According to r2SCAN, Au4 Nb1 in I4/m has a density of states within about 0.2 eV of the Fermi level of 0.837 states/eV per atom, a shear modulus (Hill average) of 24.18 GPa, a Young's modulus (Hill average) of 69.31 GPa, an elastic constant C11 of 205.5 GPa, an elastic constant C12 of 164.5 GPa and an elastic constant C13 of 155.5 GPa.